DFT results

[DFT-PBEsol] aluminum impurity at the (11-22)[1-100] symmetric tilt boundary in hexagonal close-packed ruthenium, one solute atom per 0.95 nm² (remark: the same calculation in r2SCAN missed its lab check): E_seg,min (from a bulk Ru substitutional site, negative if bound) = -0.34 eV